Computed values

Within GW (G₀W₀@r2SCAN), tetragonal cesium pertechnetate (start: r²SCAN) is found to have a calculated bandgap of 6.8 eV.
SnSe, doped with 10^19 cm⁻³ Na, grown at 700 °C with anion share 1 was studied in r2SCAN (remark: in holes, at the solubility limit), where its log₁₀(doping limit/cm⁻³) equals 20.68.